Ni2Po2Cl (I4/mmm, no. 139) | r²SCAN | formation energy from the elements -0.19 eV/atom
CsScS2O8 (P-3m1, no. 164) | r2SCAN+rVV10 | formation energy from the elements -2.25 eV/atom; vs experimental value: CsScS2O8 (phase not stated): formation enthalpy = -2592 kJ/mol
Rb2Ti2O5 (C2/m) | r²SCAN | formation energy from the elements -2.90 eV/atom
Ga2LiSbSe2 (I-4m2, no. 119) | HSE | formation energy from the elements -0.72 eV/atom
LiPt2In4 (P4/mmm) | r²SCAN | formation energy from the elements -0.61 eV/atom
MgLaSiB3 (P4/mmm, no. 123) | r²SCAN | formation energy from the elements -0.57 eV/atom
NiAs-type MgS | r2SCAN+rVV10 | formation energy from the elements -1.67 eV/atom; vs experimental value: MgS (Fm-3m): formation enthalpy = -346 kJ/mol (298.15 K)
LaPd3B2 (P6/mmm) | r²SCAN | formation energy from the elements -0.37 eV/atom
CsGaSI2 (P-1) | r²SCAN | formation energy from the elements -1.14 eV/atom
CdGeO3 ilmenite (R-3) | r²SCAN | formation energy from the elements -1.63 eV/atom
Cs2Ge2Br3Cl3 (P1, no. 1) | r2SCAN+rVV10 | formation energy from the elements -1.38 eV/atom
Bi2Au2Cs (I4/mmm, no. 139) | GGA-PBE | formation energy from the elements -0.18 eV/atom
tetragonal Pb2CsCl5 (I4/mcm, no. 140) | r2SCAN+rVV10 | formation energy from the elements -1.71 eV/atom
Y2NiO2 (I4/mmm) | r²SCAN | formation energy from the elements -2.37 eV/atom
GaSrLiN2 (P2/m, no. 10) | r2SCAN+rVV10 | formation energy from the elements -0.76 eV/atom
AlScB4 (Immm, no. 71) | r²SCAN | formation energy from the elements -0.47 eV/atom